Computed values

tetragonal ordered W0.75Mo0.25O3 in I4mm, -0.5% (001) biaxial strain; PET-OMAD-S (machine-learned potential); strain-induced change in total energy: 0.906 meV/atom; direction-averaged in-plane stress σ_ip (positive for tension): -2.081 GPa
wurtzite InP, at 1 GPa; GGA-PBE; volume change: -1.598 %